{"formula": "a-SiO₂ with an OH site density of 4.1 sites/nm²", "case": "reaction O-[C3H9Si]* + MoO2Br2 → O-MoOBr2(O[C3H9Si])* at a full inhibitor layer of (dimethylamino)trimethylsilane (bound by SiMe3(NMe2) + H* → SiC3H9* + C2H7N; 2.8 per nm²), 1.45 nm² cell", "xc": "optB88-vdW//r²SCAN+rVV10", "remark": "not checked against measurements; one patch of a glass that a learned potential made; the slab has a lower form", "apparent activation energy relative to the separated reactants [eV]": 1.09, "activation barrier relative to the adsorbed state [eV]": 1.68, "reaction energy from the separated reactants to the adsorbed products [eV]": -0.29}
{"formula": "hydroxylated bixbyite In₂O₃(111) slab with 3.4 OH_br per nm² plus 1.1 adsorbed HCl per nm²", "case": "removal of one surface atom as H2O(g), 1.78 nm² cell", "xc": "RPBE//r²SCAN+rVV10", "remark": "not checked against measurements; a rebuilt layer, which a real surface needn't reach; an upper bound", "ΔE_removal at the most favorable site found, with any ligands drawn from the surface [eV]": 0.59}
{"formula": "beta-Si3N4", "sg": "P63/m", "case": "Pt on Si's site, charge -1, spin 1/2, about C1 symmetry, nucleus: N with 2 Si at 1.71 to 1.72 Å and 1 Pt at 2.04 Å, 2.04 Å from the atom with the most spin", "xc": "DFT-HSE06", "atomic p spin population ρ_p (PAW sphere) [electrons]": 0.018}
{"formula": "amorphous oxide of In and Zn in the atomic ratio 1:2", "case": "Zn atom (neighbours O at 1.89, 1.92 and 1.92 Å; nearest metal Zn at 3.06 Å; 2.65 Å from the defect) at an O vacancy (charge +2; the missing O was bonded to 1 In and 3 Zn; nearest metals In at 2.3 Å, Zn at 2.4 Å, Zn at 2.5 Å, Zn at 2.7 Å and Zn at 3.3 Å)", "xc": "DFT-r2SCAN", "remark": "such values missed their lab check; a learned potential made the glass", "electric quadrupole interaction constant C_Q(⁶⁷Zn) [MHz]": 55.3, "quadrupolar asymmetry parameter η_Q": 0.04}
{"formula": "a-Al₂O₃ with an OH site density of 7.2 sites/nm²", "case": "Mo(CO)6 adsorbed on a full inhibitor layer of butylamine (bound by BuNH2 + OH* → C4H10N* + H2O; 3.6 per nm²), less one molecule per cell,, 1.11 nm² cell", "xc": "rev-vdW-DF2//r²SCAN+rVV10", "remark": "not checked against measurements; one patch of a glass that a learned potential made; the slab has a lower form", "molecular adsorption energy (negative if bound) [eV]": -0.53}
{"formula": "antipolar Pbca phase of HfO₂ with 6.25% cation-site La and 3.12% anion-site F substitution", "case": "stress-free, one quasi-random Hf30La2O62F2 cell", "xc": "r²SCAN+rVV10", "remark": "not checked against measurements", "shortest pseudocubic lattice parameter [angstrom]": 5.042, "intermediate pseudo-cubic cell parameter [angstrom]": 5.100, "longest cell edge in the pseudocubic setting [angstrom]": 5.245}
{"formula": "gas-phase dissociative electron attachment e⁻ + dmp → CH2NMe2⁻ + C2H4", "case": "parent molecule: 3-dimethylaminopropyl radical", "xc": "PBE0-D3(BJ)//ωB97X-D3(BJ)", "remark": "not checked against measurements", "reaction threshold energy from thermochemistry at 0 K [eV]": 1.18}
{"formula": "SOCl2 adsorbed on bare NiAl(110)", "case": "coverage 1.08 per nm², reacted: split into SO (on Al and Ni) and 2 × Cl (on Al and Ni), 2 S-Cl bonds opened", "xc": "r²SCAN+rVV10", "remark": "this method missed its lab check; other products may be lower", "adsorption energy with surface reaction, referenced to the gas-phase molecule (exothermic negative) [eV]": -5.06}
{"formula": "the reaction C2H4* → CH2CH* + H* on Mo/Si-terminated tetragonal MoSi2(110)", "xc": "optB88-vdW//rev-vdW-DF2", "remark": "the same calculation in rev-vdW-DF2 missed its lab check", "activation energy from the adsorbed reactant [eV]": 0.60, "transition-state energy relative to the gas-phase reactant [eV]": -0.54}
{"formula": "2×1 reconstruction of the Si₀.₅Ge₀.₅ (100) surface terminated with one hydrogen per dimerized atom", "case": "reaction Si-H* + Hf(NMe2)4 → Si-Hf(NMe2)3* + HNMe2 (Hf(NMe2)4 = tetrakis(dimethylamido)hafnium), 1.22 nm² cell", "xc": "r²SCAN+rVV10", "remark": "one random arrangement of the alloy", "r(Hf–Si) for the bond formed, product structure [angstrom]": 2.78}
{"formula": "H-terminated Si(001)-(2×1) stepped surface whose SB step edges are rebonded", "case": "reaction Si2H6(g) + H* → SiH3* + SiH4(g) (exchange with a surface group; the molecule's Si atom gives one of its own H atoms to the leaving group, and takes the surface's) at a surface Si atom that is rebonded to a step, 4.73 nm² cell", "xc": "transition-state theory on ωB97M-V//r²SCAN+rVV10 with a CCSD(T) cluster correction", "remark": "not checked against measurements", "log10 of the rate coefficient in s⁻¹ for crossing the barrier out of the adsorbed state at 800 °C": 3.5, "log10 of the rate coefficient in s⁻¹ for crossing the barrier out of the adsorbed state at 1000 °C": 4.9}
{"formula": "clean Rh(111)", "case": "surface Rh atom (bonded to 9 Rh, and to C and Al of the adsorbate; 0.2 Å above the adsorbate-free surface's top heavy atom) beside intact adsorbed AlMe2Cl, coverage 1.01 per nm²", "xc": "RPBE ΔSCF on r²SCAN+rVV10 geometries", "remark": "its lab check passed, but had no case like this; partly dissociated, with a bond stretched by over 18%; at best metastable, as a reacted form is lower", "Rh 3d5/2 core-level binding energy (CLBE, Fermi-level reference, aligned to one measured peak) [eV]": 307.17, "ΔE_B(Rh 3d5/2) relative to the substrate line [eV]": -0.05}
{"formula": "single Na adatom on a free-standing pristine 1H-TaS₂ monolayer", "case": "at the transition state for passing through", "xc": "rev-vdW-DF2", "distortion energy of the sheet [eV]": 5.80}
{"formula": "isolated neutral F–Sc atom pair", "case": "lowest electronic state found", "xc": "scalar-relativistic r²SCAN", "HOMO level at 0.125 Å separation [eV]": -4.40, "HOMO level at 0.15 Å separation [eV]": -4.64, "HOMO level at 0.2 Å separation [eV]": -4.89, "HOMO level at 0.25 Å separation [eV]": -5.03, "HOMO level at 0.3 Å separation [eV]": -4.15, "HOMO level at 0.35 Å separation [eV]": -2.47}
{"formula": "amorphous In-Ga-Zn-O (In:Ga:Zn = 10:1:1)", "case": "O atom (bonded to 2 In and 1 Ga; 3.07 Å from the defect) at an O vacancy (charge 0; the missing O was bonded to 3 In; nearest metals In at 1.7 Å, In at 2.1 Å, In at 2.1 Å, In at 3.1 Å and In at 3.6 Å)", "xc": "DFT-r2SCAN", "remark": "not checked against measurements; a learned potential made the glass; with the core hole its sign may differ", "O 1s binding energy shift without final-state effects, relative to the O average in the defect-free film [eV]": 0.27, "initial-state O 1s core-level shift (CLS) from the same atom's binding energy in the pristine structure [eV]": 0.12}
{"formula": "glassy MgAl₂O₄", "case": "reaction Al-O + H2O → Al-OH + H-O of one molecule with one Al-O bond, at one 1.91 Å bond picked as typical, with the attacked Al bonded to 6 O, and the leaving O to 3 Al and 1 Mg at angles of 91°, 95° and 166° to the bond", "xc": "rev-vdW-DF2 on r²SCAN+rVV10 geometries", "remark": "not checked against measurements; a learned potential made the glass; other bonds change too; the search is unsure in glasses with a metal", "insertion energy of the intact molecule from the gas phase to a site beside the bond in the empty glass [eV]": -0.32}
{"formula": "substitutional F at the O site in amorphous InGaZnO₄ quenched at 270 K/ps", "case": "at an O site originally bonded to Zn at 1.87 Å, Zn at 1.98 Å, In at 2.08 Å, In at 2.22 Å, Fermi level at the conduction band minimum, against ½F2 and ½O2", "xc": "DFT-r2SCAN", "remark": "a learned potential made the glass; not checked against measurements; one site in one model; in a larger cell the conduction band may take its electrons; includes a lasting rearrangement of the glass", "formation energy of the defect in the -1 charge state [eV]": 0.99}
{"formula": "ruthenium", "sg": "P6₃/mmc", "case": "one chlorine atom captured by a single vacancy, Cl next to 9 Ru, including the vacancy's formation, Cl taken from Cl2 gas", "xc": "DFT-r2SCAN", "remark": "not checked against measurements", "solution energy without ZPE correction [eV]": 3.63, "ZPE-corrected solution energy [eV]": 3.66}
{"formula": "an isolated pair of neutral Ga and In atoms", "case": "lowest electronic state found, head-on collision, by centre-of-mass energy", "xc": "scalar-relativistic MP2", "remark": "not checked against measurements", "classical turning point at 1 eV [angstrom]": 1.975, "classical turning point at 3 eV [angstrom]": 1.843, "classical turning point at 10 eV [angstrom]": 1.621, "classical turning point at 30 eV [angstrom]": 1.378, "classical turning point at 100 eV [angstrom]": 1.114, "classical turning point at 300 eV [angstrom]": 0.883}
{"formula": "gaseous Y(vinyl)Cl2", "case": "name: dichloro(vinyl)yttrium", "xc": "ωB97M-V//ωB97X-D3(BJ)", "yttrium 5s content of the orbital containing the added electron in the relaxed negative ion [%]": 39, "yttrium 4d content of the orbital containing the added electron in the relaxed negative ion [%]": 36, "fraction of the relaxed anion's excess-electron orbital outside the occupied free-atom shells [%]": 21, "root-mean-square (RMS) radius of the orbital occupied by the extra electron in the geometry-optimized anion [angstrom]": 2.2}
{"formula": "amorphous In-Ga-Zn-O (In:Ga:Zn = 5:1:6)", "case": "In atom (bonded to 5 O; 3.00 Å from the defect) at an O vacancy (charge +2; the missing O was bonded to 3 In; nearest metals In at 2.3 Å, In at 2.5 Å, In at 3.0 Å, In at 3.2 Å and In at 3.3 Å)", "xc": "HSE06 on r²SCAN geometries", "remark": "such values missed their lab check, which had only other elements; a learned potential made the glass; includes a lasting rearrangement of the glass", "¹¹⁵In C_Q [MHz]": 208}
{"formula": "gas-phase reaction SeCl2 + H2O → SeCl(OH) + HCl", "xc": "ωB97M-V//PBE0-D3(BJ)", "remark": "not checked against measurements; the barrier from the reactants' complex may be much higher", "ΔH‡ (298 K), one step, relative to separated reactants [kJ/mol]": 84.4, "one-step free-energy barrier at T = 298 K and p = 1 bar, measured from the isolated reactants [kJ/mol]": 128, "one-step free-energy barrier at T = 500 K and p = 1 bar, measured from the isolated reactants [kJ/mol]": 159, "one-step free-energy barrier at T = 700 K and p = 1 bar, measured from the isolated reactants [kJ/mol]": 190}
{"formula": "CrGa₄ intermetallic", "sg": "Im-3m", "case": "r2SCAN structure", "xc": "DFT-HSE06", "remark": "its Fermi surface is small, so slight doping could change this greatly", "ρ₀λ product (constant mean free path approximation) [×10⁻¹⁶ Ω m²]": 164}
{"formula": "amorphous In-Ga-Zn-O (In:Ga:Zn = 1:1:4)", "case": "O atom (bonded to 4 Zn; 3.03 Å from the defect) at an O vacancy holding one H (charge -1; as H on metal; the missing O was bonded to 1 Ga and 2 Zn; nearest metals Ga at 1.9 Å, Zn at 2.0 Å, Zn at 2.5 Å, Zn at 3.5 Å and Zn at 3.6 Å)", "xc": "HSE06 on r²SCAN geometries", "remark": "such values missed their lab check; a learned potential made the glass; metals trap two of the electrons, and in HSE06 such forms are almost never as stable as charge +1; includes a lasting rearrangement of the glass", "¹⁷O quadrupole coupling constant (C_Q) [MHz]": 1.24}